Computed values

With r2SCAN, we obtain for ZrGe2 (zirconium digermanide) (No. 63) a ρ of 7.17 g/cm^3, a ΔE vs. competing phases of -43 meV/atom, a crystal binding energy relative to isolated atoms of 5.11 eV/atom and a DOS(EF) of 0.26 per eV per atom. With r2SCAN, we obtain for Hf4BN2 (No. 74) a ρ of 12.78 g/cm^3, a ΔE vs. competing phases of 51 meV/atom, a crystal binding energy relative to isolated atoms of 7.23 eV/atom and a DOS(EF) of 0.31 per eV per atom. Calculations on Ho2Fe3Al (No. 166) with r2SCAN yield a ρ of 8.53 g/cm^3, a ΔE vs. competing phases of 27 meV/atom and a DOS(EF) of 0.70 per eV per atom. With r2SCAN, we obtain for SrY2Te4 (No. 10) a ρ of 4.96 g/cm^3, a ΔE vs. competing phases of 9 meV/atom and a crystal binding energy relative to isolated atoms of 4.52 eV/atom. With r2SCAN, we obtain for Li8Ti4O11 (No. 1) a ρ of 3.31 g/cm^3, a ΔE vs. competing phases of 36 meV/atom and a crystal binding energy relative to isolated atoms of 5.45 eV/atom. With r2SCAN+rVV10, we obtain for ordered ZnTe0.2Se0.8 (No. 82) a ρ of 5.45 g/cm^3, a ΔE vs. competing phases of 10 meV/atom and a crystal binding energy relative to isolated atoms of 2.93 eV/atom. With r2SCAN, we obtain for FeGa3 (iron trigallide) (No. 136) a ρ of 7.08 g/cm^3, a ΔE vs. competing phases of -18 meV/atom and a crystal binding energy relative to isolated atoms of 3.40 eV/atom. With r2SCAN, we obtain for Rh2FeGa (Fm-3m) a ρ of 10.25 g/cm^3, a ΔE vs. competing phases of -26 meV/atom, a crystal binding energy relative to isolated atoms of 5.14 eV/atom and a DOS(EF) of 0.98 per eV per atom. With r2SCAN, we obtain for InZr4N3 (No. 194) a ρ of 7.36 g/cm^3, a ΔE vs. competing phases of -3 meV/atom, a crystal binding energy relative to isolated atoms of 6.53 eV/atom and a DOS(EF) of 0.25 per eV per atom. With r2SCAN+rVV10, we obtain for CsYTe3O8 (No. 148) a ρ of 5.50 g/cm^3, a ΔE vs. competing phases of -5 meV/atom and a crystal binding energy relative to isolated atoms of 4.60 eV/atom. Calculations on K6MgCl8 (Fm-3m) with r2SCAN yield a ρ of 1.90 g/cm^3, a ΔE vs. competing phases of 14 meV/atom and a crystal binding energy relative to isolated atoms of 3.37 eV/atom. Calculations on BaRh3Sn2 (No. 191) with r2SCAN yield a ρ of 8.98 g/cm^3, a ΔE vs. competing phases of -37 meV/atom, a crystal binding energy relative to isolated atoms of 4.74 eV/atom and a DOS(EF) of 0.35 per eV per atom.